First-principles data

| formula | system | theory | O–H distance [angstrom] | O–I distance [angstrom] | angle between the O–H and O–I bonds [°] |
|---|---|---|---|---|---|
| gaseous HOI⁺ | doublet, cation of: hypoiodous acid | ωB97X-D3(BJ) | 0.978 | 1.876 | 112 |